Simulation summary

Mn2Fe4CoNi (P4mm); MEAM (force field) (remark: doubtful: it relaxed to a cell whose proportions differ from the given one's by over 8%); mean atomic volume 11.7 Å³ per atom
Ga2GeSiO7 (Cm), (010) surface, 12.2 Å film; PBE+D3(BJ); ionization potential 7.38 eV